First-principles data

When MgGa2GeN4 in Pmn21, orthorhombic is calculated with r2SCAN meta-GGA, the calculated electronic band gap is 2.8 eV. When Nb4Al3C6 in P63/mmc, hexagonal is calculated with HSE06 hybrid DFT, the calculated electronic band gap is 0.0 eV. When KLuSe2 in R-3m, rhombohedral is calculated with HSE06 hybrid DFT, the calculated electronic band gap is 2.8 eV. We ran HSE06 hybrid DFT on orthorhombic Y2TiO5 in Pnma, orthorhombic and found that its calculated electronic band gap is 5.2 eV.